crystal, functional, remark, result
F-43m ZnSe(110) on P4/nmm ThOTe(001), r²SCAN+rVV10, -, interface separation energy 0.194 J/m2; shortest interatomic distance across the interface 3.60 Å; interface dipole 0.0264 eV
F-43m InP(100) on C2/m Ga2O3(100), r²SCAN+rVV10, -, interface separation energy 0.656 J/m2; shortest interatomic distance across the interface 2.24 Å; interface dipole -0.0149 eV
Ni2Ge/Si(100) Schottky junction, r²SCAN with HSE06 band edges, -, Schottky barrier height for electrons 0.530 eV; Schottky barrier height for holes 0.589 eV
"Al(110) on top of Bi12SiO20(110), coincidence cell 3", r²SCAN+rVV10, this method failed a lab check: work of separation, interface separation energy 1.65 J/m2